| Formula | Space group | System | Theory | Volume [Å³ per atom] |
|---|---|---|---|---|
| Hf2Ba3O7 | I4/mmm | spin polarisation off | r2SCAN meta-GGA | 15.8 |